crystal & case & theory & remark & energy change of the surface reaction, each species adsorbed on its own [eV] \\
\hline
the reaction CH3CH(CH3)CH(CH3)CH3* → CH3CH(CH3)C(CH3)CH3* + H* on Al/Ru-terminated RuAl(110) & - & rev-vdW-DF2 & not checked against measurements & 0.24 \\
reaction RhO(MeCp)* → Rh(MeCp)* + O* on Rh(100) & - & rev-vdW-DF2 & this method puts whole depositions too far uphill; a bond is so stretched that an adsorbate may be little more than its pieces; a ligand is bound by another atom than usual; an adsorbate's ring lies on the surface, and has nearly left its metal & -0.22 \\
the reaction AlH(CH3)Cl* → Al(CH3)Cl* + H* on Al/Cu-terminated θ-CuAl2(101) & - & optB88-vdW//rev-vdW-DF2 & this method puts whole depositions too far uphill & -0.07 \\
reaction Ir(C2H4)2(Cp)* → Ir(C2H4)(Cp)* + C2H4* on Ir(211) precovered with 4.4 CO per nm² & periodic surface cell of 1.82 square nanometres & optB88-vdW//rev-vdW-DF2 & this method puts whole depositions too far uphill; an adsorbate's ring lies on the surface, and has nearly left its metal & -1.14 \\